Simulation summary

[r²SCAN] iron silicide FeSi [Pm-3m], +2% isotropic strain within the (001) plane: electronic density of states near the Fermi level (within about 0.2 eV) = 0.272 states/eV per atom, strain energy E_s = 13.94 meV atom⁻¹, avg. in-plane stress (+ = tension) = 10.63 GPa
[AM05] SrPd2As2 [I4/mmm]: electronic density of states near the Fermi level (within about 0.2 eV) = 0.388 states/eV per atom
[LDA] cadmium tin telluride CdSn4Te5 [I4]: electronic density of states near the Fermi level (within about 0.2 eV) = 0.108 states/eV per atom
[HSE06] Y-Au compound YAu5 [P-62m] (remark: doubtful: the average over energy may be far from the value at the Fermi level itself, and can even change the other way): electronic density of states near the Fermi level (within about 0.2 eV) = 0.360 states/eV per atom